Computed values

1. cubic Al2 Pt1 (Fm-3m, no. 225), fluorite-type structure, under a constant hydrostatic pressure of 8 GPa, in tension along [111], other stresses relaxed, stress and strain counted from the hydrostatic state: RPBE (remark: past the first instability in r2SCAN) true stress in tension at 25% strain 18.4 GPa, true stress in tension at 27.5% strain 19.6 GPa, true stress in tension at 30% strain 20.4 GPa, true stress in tension at 32.5% strain 21.1 GPa, true stress in tension at 33.8% strain 21.0 GPa, true stress in tension at 35% strain 19.9 GPa